Computed values

η-Hf3N2 was studied in DFT-r2SCAN, where its electronic DOS in a window of about ±0.2 eV centered on the Fermi energy equals 0.254 states/eV per atom. monoclinic CoPtPd2Si4 (Pm, #6) was studied in DFT-r2SCAN, where its electronic DOS in a window of about ±0.2 eV centered on the Fermi energy equals 0.225 states/eV per atom. HfZr3N4 (P4/mmm) was studied in DFT-PBEsol, where its electronic DOS in a window of about ±0.2 eV centered on the Fermi energy equals 0.309 states/eV per atom. W4Mo3 (Fmm2) (-0.5% biaxial strain in the (001) plane) was studied in DFT-PBEsol, where its electronic DOS in a window of about ±0.2 eV centered on the Fermi energy equals 0.539 states/eV per atom, its elastic strain energy equals 1.332 meV atom⁻¹ and its mean in-plane normal stress in the tension-positive convention equals -2.646 GPa. TaSnSe4 (P-3m1) (+3% biaxial strain in the (0001) plane) was studied in DFT-PBEsol, where its electronic DOS in a window of about ±0.2 eV centered on the Fermi energy equals 0.398 states/eV per atom. Cu3Au-type TiPt3 was studied in DFT-PBEsol, where its electronic DOS in a window of about ±0.2 eV centered on the Fermi energy equals 0.424 states/eV per atom, its average band velocity magnitude at EF equals 2.594 10⁵ m/s, its arithmetic mean of the Voigt and Reuss shear moduli equals 125.1 GPa, its modulus of elasticity (Hill average) equals 324.8 GPa, its elastic stiffness c11 equals 387.8 GPa and its elastic stiffness c12 equals 208.0 GPa. Within WC, Mn2Co2N (P4/mmm) (-1% biaxial strain in the (110) plane) is found to have an electronic DOS in a window of about ±0.2 eV centered on the Fermi energy of 1.362 states/eV per atom, a spin polarization P close to the Fermi level of 18.63 % and a maximum site-projected spin moment of 1.649 μB. PtCoO2 (R-3m) was studied in DFT-PBEsol, where its electronic DOS in a window of about ±0.2 eV centered on the Fermi energy equals 0.190 states/eV per atom, its average band velocity magnitude at EF equals 5.871 10⁵ m/s, its direction-averaged Drude plasma frequency equals 4.532 eV, its ωp (basal plane) equals 5.548 eV, its intraband plasma energy for polarisation parallel to the c axis equals 0.214 eV and its ρ0λ averaged over transport directions equals 19.80 10⁻¹⁶ Ω m². tetragonal VO2 (P42/mnm, #136) (at the lattice parameters of NbO2) was studied in DFT-PBE, where its electronic DOS in a window of about ±0.2 eV centered on the Fermi energy equals 0.647 states/eV per atom, its spin polarization P close to the Fermi level equals 99.78 % and its maximum site-projected spin moment equals 1.098 μB. orthorhombic PbAl2 (Immm, #71) was studied in DFT (LDA), where its electronic DOS in a window of about ±0.2 eV centered on the Fermi energy equals 0.485 states/eV per atom and its average band velocity magnitude at EF equals 11.99 10⁵ m/s. Within DFT-r2SCAN, ScTiH4 (R-3m) is found to have an electronic DOS in a window of about ±0.2 eV centered on the Fermi energy of 0.296 states/eV per atom. SbFeO3 (R3m) (+3% uniaxial strain along [1-100]) was studied in LAK, where its electronic DOS in a window of about ±0.2 eV centered on the Fermi energy equals 0.111 states/eV per atom, its spin polarization P close to the Fermi level equals -25.82 % and its maximum site-projected spin moment equals 4.212 μB. orthorhombic Pb2SiC (Pmm2, #25) (-3.6% uniaxial deformation along [001]) was studied in SCAN, where its electronic DOS in a window of about ±0.2 eV centered on the Fermi energy equals 0.332 states/eV per atom and its average band velocity magnitude at EF equals 9.319 10⁵ m/s. Within LAK, cubic Li2CuGe (F-43m, #216) is found to have an electronic DOS in a window of about ±0.2 eV centered on the Fermi energy of 0.250 states/eV per atom and an average band velocity magnitude at EF of 9.698 10⁵ m/s. Within revPBE+SOC, rhombohedral SnPbGe2 (R3m, #160) is found to have an electronic DOS in a window of about ±0.2 eV centered on the Fermi energy of 0.125 states/eV per atom. hexagonal Cu2TeSe (P-6m2, #187) was studied in MS2, where its electronic DOS in a window of about ±0.2 eV centered on the Fermi energy equals 0.512 states/eV per atom. monoclinic PdNi3Si4 (Pm, #6) (-0.75% equibiaxial strain in (001)) was studied in DFT-PBEsol, where its electronic DOS in a window of about ±0.2 eV centered on the Fermi energy equals 0.267 states/eV per atom, its elastic strain energy equals 1.458 meV atom⁻¹ and its mean in-plane normal stress in the tension-positive convention equals -2.323 GPa. orthorhombic VWSi2 (Pmmm, #47) was studied in DFT-PBEsol, where its electronic DOS in a window of about ±0.2 eV centered on the Fermi energy equals 0.671 states/eV per atom and its average band velocity magnitude at EF equals 5.112 10⁵ m/s. A 2D form of Sn2SeTe (at the lattice parameters of Ge2SeTe) was studied in DFT (LDA) (remark: doubtful: the cells may differ in a second way, such as a distortion that only some of them made, so their differences needn't come from the stated change), where its electronic DOS in a window of about ±0.2 eV centered on the Fermi energy equals 0.133 states/eV per atom. hexagonal Ni3AgBi (P-6m2, #187) was studied in r2SCAN+rVV10, where its electronic DOS in a window of about ±0.2 eV centered on the Fermi energy equals 0.727 states/eV per atom. Within TPSS, monoclinic Ag2AuIn3Sn2 (Pm, #6) is found to have an electronic DOS in a window of about ±0.2 eV centered on the Fermi energy of 0.347 states/eV per atom. Within DFT-PBE, tetragonal TaNb (P4/nmm, #129) is found to have an electronic DOS in a window of about ±0.2 eV centered on the Fermi energy of 1.467 states/eV per atom. cubic Ni4N (P-43m, #215) (+2% equibiaxial strain in (001)) was studied in DFT-PBEsol, where its electronic DOS in a window of about ±0.2 eV centered on the Fermi energy equals 0.881 states/eV per atom, its elastic strain energy equals 0.173 meV atom⁻¹ and its mean in-plane normal stress in the tension-positive convention equals 0.162 GPa. hexagonal TaNb2N3 (P-6m2, #187) was studied in DFT-PBEsol, where its electronic DOS in a window of about ±0.2 eV centered on the Fermi energy equals 0.102 states/eV per atom.